- In3Al5P6As2 (space group R3m): DFT-PBEsol density 3.701 g/cm³, mean distance to the nearest neighbour 2.432 Å, lattice constant a 4.008 Å, lattice constant c 78.84 Å, mean distance from the Al site to its 4 nearest neighbours 2.424 Å
- NaC9H7O7 (space group P-1), uniaxially strained by -0.5% along [001]: DFT-PBEsol (remark: doubtful) hole mass (harmonic mean over directions) 2.576 m_e
- MnSe (manganese selenide) (space group P-3m1), -2% (0001) biaxial strain: r2SCAN+rVV10 strain normal to the (0001) plane 2.154 %
- Nb5Ru (space group P4/mmm), -1% biaxial strain in the (001) plane: DFT-r2SCAN volume 17.0 Å³/atom